DFT results

compound; symmetry; theory; V/N [A^3/atom]
LiBa3Mg; Cmcm; PBEsol; 43.8
HgSe₄Tb₆; Cmcm; r²SCAN+rVV10; 25.4